monoclinic BaScCuSe3 (barium scandium copper selenide) (P21/m, No. 11), Br_Se (next to 1 Cu and 2 Sc), 1 in 12
functional: r2SCAN
lattice parameter along the a axis: 8.502 Å
lattice parameter b: 4.068 Å
c-axis length: 9.189 Å
mean distance between the dopant and its 3 nearest neighbours: 2.910 Å
relative variation of the volume per atom: 0.624 %

tetragonal NbWCr2 intermetallic (P4/mmm, No. 123), Mo_W, 1 in 8
functional: r2SCAN
lattice parameter along the a axis: 4.307 Å
c-axis length: 3.044 Å
mean distance between the dopant and its 8 nearest neighbours: 2.636 Å
relative variation of the volume per atom: -0.034 %

cubic ZrFeCo4 intermetallic (F-43m, No. 216)
functional: r2SCAN
lattice parameter along the a axis: 6.731 Å
volumetric mass density: 8.337 g cm⁻³
average nearest-neighbor distance: 2.513 Å
average nearest-neighbor distance around Fe (CN = 16): 2.821 Å

monoclinic strontium arsenide (C2/m, No. 12)
functional: r2SCAN
lattice parameter along the a axis: 7.568 Å
lattice parameter b: 14.60 Å
c-axis length: 4.612 Å